When the ligand-exchange pathway from SiH3F + BH3 to SiH4 + BH2F in the gas phase is calculated with ωB97X-D3(BJ), the internuclear separation of the reacting Si–F bond in the first reactant is 1.61 Å, the Mayer bond order (MBO) of the reactive Si–F bond in the first reactant is 1.06, the Hirshfeld charge of Si in the first reactant is 0.43 e, the d(B–H) of the reacting bond in the second reactant is 1.20 Å, the BO_Mayer(B–H) of the reacting bond in reactant 2 is 0.98 and the q_Hirshfeld(B) in reactant 2 is 0.18 e.
We ran ωB97X-D3(BJ) on the gas-phase protonolysis SiF(CH3)2(N(CH3)2) + HF → SiF2(CH3)(N(CH3)2) + CH4 and found that its length of the newly formed Si–F bond in the first product is 1.60 Å, its BO_Mayer(Si–F) of the new bond in product 1 is 1.10, its Hirshfeld stockholder charge on the first product's silicon atom is 0.52 e, its length of the newly formed H–C bond in the second product is 1.10 Å and its Mayer bond order of the new H-C bond in the second product is 1.00.